Hg₂ZnTe₃ [Cc], Hg_Zn center, Δμ at the growth limit of lowest defect ΔH_f by r²SCAN+rVV10 with HSE06 band edges -> formation energy with the Fermi level at midgap 0.04 eV
Sn₆SiO₈ [F4̄3m], V_O center, 16e (0.9, 0.9, 0.9) by r²SCAN with HSE06 band edges (remark: further charges may be stable; The perfect crystal gains by a distortion that a defect or a carrier set off in another calculation, so it is probably unstable at 0 K, and these numbers are for the undistorted form) -> ZPL (e⁻ capture at q = +1) 1.41 eV, E_rel (e⁻ capture at q = +1) 0.35 eV, average phonon energy for electron capture in charge state +1 54 meV, classical electron capture barrier for charge state +1 0.79 eV, PL peak position for radiative electron capture by the +1 charge state 1.06 eV, PL band width W(300 K) for electron capture by the +1 state 0.37 eV
Mn₃Ni₅ [Cmmm], manganese–nickel anti-site defect pair, charge: 0 by r²SCAN -> formation energy of a close antisite pair 0.06 eV
B1 strontium selenide, N_Se center, Δμ at the growth limit of lowest defect ΔH_f by r²SCAN+rVV10 with HSE06 band edges -> formation energy with the Fermi level at midgap 1.63 eV
monoclinic hafnium oxide [P2₁/c], Lu_Hf–La_Hf complex by PBE0 (remark: the host may rearrange around La_Hf–Lu_Hf(+2); the host may rearrange around La_Hf(+1)) -> binding energy E_b ((La_Hf–Lu_Hf)⁺² from La_Hf⁺¹ + Lu_Hf⁺¹, positive if bound) 1.18 eV
BiTeSe(201̄) slab [C2/m], terminated by Se over Te, from the bulk band edges by r²SCAN+rVV10 -> conduction band minimum below the vacuum level 4.7 eV
lead zirconate(010) slab [Pbam], terminated by a half-occupied layer of O over O by r²SCAN -> calculated energy gap at the surface 3.26 eV
alpha-Hg₃S₂Cl₂(100) slab, terminated by a half-occupied layer of Cl over a half-occupied layer of Hg, a half-occupied layer of Cl and Hg, from the bulk band edges by r²SCAN+rVV10 -> conduction band minimum below the vacuum level 4.8 eV
Ca₂Pt₃O₈(202̄5) slab [R3̄m], terminated by Ca over O by r²SCAN -> Ca surface-atom displacement along the outward normal, referenced to the slab center -0.33 Å
Hf₂N₂Se [P6₃/mmc], Hᵢ center, Δμ at the growth limit of lowest defect ΔH_f by r²SCAN with HSE06 band edges -> defect formation energy ΔH_D,q (q = +1, E_F = E_V) 0.68 eV, defect formation energy ΔH_D,q (q = -1, E_F = E_V) 2.59 eV
GeSi₇ [P4̄3m], neutral V_Si center, 4e site (0.25, 0.25, 0.25), under Si-rich conditions by r²SCAN -> defect formation enthalpy ΔH_f 3.8 eV
Ba₂ZnSbP(001) slab [P2₁/m], terminated by Ba over Sb, from the bulk band edges by r²SCAN+rVV10 -> conduction band minimum below the vacuum level 1.7 eV
Te4O9 [R-3], self-trapped hole by r²SCAN+rVV10 -> self-trapping energy 0.37 eV, energy level above the valence band maximum 1.13 eV, distortion energy E_dist 0.76 eV
α-calcium hydride, Li_Ca center, Δμ at the growth limit of lowest defect ΔH_f by r²SCAN with HSE06 band edges -> defect formation energy ΔH_D,q (q = +1, E_F = E_V) 0.63 eV, defect formation energy ΔH_D,q (q = -1, E_F = E_V) 3.83 eV
InAl₃P₄ [P4̄3m], Pᵢ center by r²SCAN with HSE06 band edges (remark: further charges may be stable) -> ZPL (h⁺ capture at q = -1) 1.56 eV, relaxation energy E_rel (hole capture, initial charge -1) 0.25 eV, average phonon energy for hole capture in charge state -1 41 meV, lower bound on the HR factor for hole capture at charge -1 6.0, ΔE_b (classical, nonradiative hole capture, q = -1) 1.75 eV, peak emission energy E_em for hole capture at charge -1 (if radiative) 1.31 eV
Sr₂RhO₃(101) slab [Immm], terminated by Sr over O, from the bulk band edges by HSE06 -> conduction band minimum below the vacuum level 1.0 eV